First-principles data

Compound	Space group	Theory	Result
(10-10) Gd1 Ni5 surface	P6/mmm	r2SCAN	specific surface energy 2.0 J/m^2
Pd8In2Te	P4/mmm	r2SCAN	volume per atom 17 Å^3/atom